We ran HSE on a B dopant on a Be site (B_Be) in alpha-beryllium oxide (total spin moment of 1 μB in the 0 charge state and 0 μB in the -1 charge state) (remark: one charge is never the lowest (negative U); such barriers missed their lab check, and real ones can be far lower) and found that its classical capture barrier from the configuration-coordinate curves (electron capture at charge 0) is 0.02 eV, its Marcus capture barrier (electron capture at charge 0) is 0.01 eV and its Marcus capture barrier (hole capture at charge -1) is 1.78 eV.
We ran PBEsol ΔSCF on r2SCAN+rVV10 geometries on a surface Ti atom (bonded to 6 Si, and to N, O and C of the adsorbate; level with the adsorbate-free surface's top heavy atom) beside reacted Co(CO)3(NO) (split into C3CoO3 (on Si and Ti), N (on Si and Ti) and O (on Si and Ti)) on TiSi2(001) (Strukturbericht C54, clean surface) (coverage 0.64 × 10¹⁴ cm⁻²) (remark: its lab check passed, but had no case like this; the thin slab distorts; the surface is metastable, as it has a lower form; other products may be lower) and found that its core-level Ti 2p3/2 binding-energy shift (relative to the substrate's own line) is 0.68 eV.
We ran PBE0-D3(BJ)/SMD//B3LYP-D4 with no outer waters on the aqueous conversion of [Ba(NH3)(OH)(H2O)6]⁺ (distorted dodecahedral, singlet) to [Ba(NH3)(OH)(H2O)5]⁺ (capped octahedral, singlet) (water gained or lost referenced to the liquid) (remark: not checked against measurements) and found that its standard Gibbs energy change at 25 °C is 15.4 kJ/mol.
We ran rev-vdW-DF2 on a bilayer of MoSiGeN4 (N-Si-N-Mo-N-Ge-N from the bottom) on MoSi2N4 in AbBcBbA BcCaCcB stacking (bottom-up stacking notation, uppercase anions, strained into a commensurate 1×1 cell) (remark: not checked against measurements) and found that its valence band maximum relative to the vacuum above is -5.910 eV and its conduction band minimum relative to the vacuum above is -4.515 eV.
We ran HSE06-D3(BJ) on the band of the Si-O stretch of OH bonded to Si (mixed with the motion of the slab's own bonds; one mode per cell) at the reacting site after the step O-HfCl3* + H2Se → O-HfCl2(SeH)* + HCl (earlier: HfCl4 binds at O-H and loses Cl as HCl) on Q³ α-cristobalite SiO2(101) surface (4.9 SiOH nm⁻²) (slab model with a cell area of 1.6 nm²) (remark: not checked against measurements; the product may have lower forms) and found that its infrared intensity (per cell, field normal to the surface) is 53 km/mol.
We ran PBEsol with a finer k-mesh on r2SCAN+rVV10 geometries on a shorted capacitor of polar (Pca21) HfO2 (001) between Si-ended WSi2(001) electrodes (8 cation planes thick, tetragonal WSi2 strained to fit the film, abrupt single-domain model, polarization counted from cubic fluorite) (remark: the same calculation in HSE06 missed its lab check) and found that its hole barrier (interface that the polarization points toward) is 2.00 eV.
When the reaction N2H4* → 2 NH2* on Mo(321) precovered with 3.6 N(CH3)2 per nm² (1.11 nm² cell) is calculated with optB88-vdW//rev-vdW-DF2 (remark: the same calculation in rev-vdW-DF2 missed its lab check on clean surfaces' barriers), the activation barrier from the adsorbed reactant is 0.36 eV, the reverse activation barrier from the separately adsorbed products is 3.50 eV and the energy of the transition state less that on the clean surface, both relative to the gas is 0.91 eV.
We ran r2SCAN+rVV10 on monolayer ZrS2 on a polar monolayer of CuBiP2S6 (√3×√3 on 1×1 cells, rotated by 30°, the polar layer strained to fit, the polar layer's dipole away from ZrS2, which lies on its side without the Cu) (remark: not checked against measurements) and found that its interlayer binding energy is 15.52 meV/Å², its interlayer spacing between the facing atomic planes is 3.080 Å, its electrostatic potential step (vacuum above minus below) is -0.341 V and its electron transfer from the polar layer to ZrS2 is 1.69 ×10¹² cm⁻².
We ran r2SCAN on HSE06 geometries on an O monovacancy paired with an Y dopant on a Zr site (V_O–Y_Zr) in monoclinic zirconium dioxide (charge 0, spin 1/2, on the O site with 3 Zr at a mean 2.09 Å, about C1 symmetry, nucleus: Zr with 6 O at 2.05 to 2.27 Å, 3.49 Å from the atom with the most spin) and found that its net spin on the atom (in its Voronoi cell) is 0.224 electrons.
We ran r2SCAN ΔSCF on r2SCAN+rVV10 geometries on a Hf atom (bonded to 4 N, and to 2 O of the surface) of intact adsorbed Hf(NMe2)4 on hydroxylated anatase TiO2(001) slab with 4.7 terminally bound OH per nm² of surface (coverage 0.78 × 10¹⁴ cm⁻²) (remark: its lab check passed, but had no case like this; the real surface's full reconstruction is left out; its calibration, in a metal, may not carry over; at best metastable, as a reacted form is lower; less sure for a transition metal in a compound) and found that its core-level Hf 4f7/2 binding energy (from the vacuum level of the adsorbate-free surface, calibrated to one measured line) is 21.42 eV.
We ran r2SCAN+rVV10 on a substrate-free Hf0.5Zr0.5O2 film with a thickness of 6 cation layers, cut parallel to the (111) plane of the polar Pca21 crystal (polar axis c, Hf and Zr in alternate planes, with 1 × (OH⁻ added on the positive face and H⁺ added on the negative face), doped with 1 La for Hf and 1 interstitial H per 45 Å² cell, dopants in the outermost cation layer at the polarization's positive face) (remark: not checked against measurements) and found that its solution energy (taking up hexagonal La2O3 and H2O and giving off monoclinic HfO2) is -2.197 eV per La.
When vanadium (V, which isn't a vacancy) on B's site in BN in F-43m (charge 0, spin 1, about Td symmetry, nucleus: V with 4 N at 1.83 Å, part of the defect and with the most spin) is calculated with r2SCAN on HSE06 geometries, the net spin on the atom (in its Voronoi cell) is 1.765 electrons.
When BaTiO3 (perovskite, 8 f.u. cell, 1 Si in place of Ti) (stress-free, space group Cm) is calculated with HSE06 on r2SCAN+rVV10 geometries (remark: not checked against measurements; functionals give different forms of the perovskite cell), the theoretical band gap is 3.96 eV.
When a Zr dopant on a Hf site paired with a Lu dopant on a Hf site (Zr_Hf–Lu_Hf) in m-hafnia (charge +1, spin 1, about C1 symmetry, nucleus: O with 2 Hf at 2.04 to 2.09 Å and 1 Lu at 2.13 Å, 2.84 Å from the atom with the most spin) is calculated with HSE, the isotropic ¹⁷O hyperfine coupling a is -4.69 MHz, the axial ¹⁷O hyperfine coupling b (A∥ = a + 2b) is -2.41 MHz, the quadrupole coupling eQVzz/h of ¹⁷O is 1.32 MHz, the field-gradient asymmetry η is 0.37, the net spin on the atom (in its Voronoi cell) is 0.051 electrons and the net s spin on the atom (in its PAW sphere) is 0.002 electrons.
When the protonolysis reaction B(CH3)(OH)2(g) + H2O(g) → B(OH)3(g) + CH4(g) is calculated with ωB97X-D3(BJ), the activation entropy at 298 K and 1 bar (from separated reactants, singlet path) is -150.6 J/(mol K) and the zero-point contribution to the activation enthalpy (from separated reactants, singlet path) is -3.0 kJ/mol.
We ran RPBE on r2SCAN geometries on a K dopant on an Al site (K_Al) in ScAl in Pm-3m, no. 221 (chemical-potential range limited by precipitation of the pure elements or by vacancies forming spontaneously, without other compounds as competing phases) (remark: not checked against measurements) and found that its solution energy (Sc-rich, K from bulk K) is 3.50 eV and its solution energy (Al-rich, K from bulk K) is 4.36 eV.